r²SCAN predicts that bulk InP (F-43m) in which 1.56% of the indium sites are occupied by carbon (impurity density 3.1×10²⁰ cm⁻³) (neutral dopant array, unrelaxed cell (undoped r2SCAN+rVV10 lattice), site symmetry 3m, SOC off) (remark: not checked against measurements; another form is close in energy, and other methods may prefer it) has a calculated mean energy of the majority-spin in-gap impurity band above the valence band maximum of 0.28 eV, a calculated onset of the in-gap majority-spin impurity band (VBM set to zero) of 0.21 eV, a calculated in-gap IB maximum, E_max − E_v (majority spin) of 0.31 eV, an in-gap impurity band filling (majority spin) of 100 %, a C contribution to the majority-spin impurity band in the band gap of 25 % and a fraction of the majority-spin in-gap impurity band localized on the nearest neighbors of C of 19 %.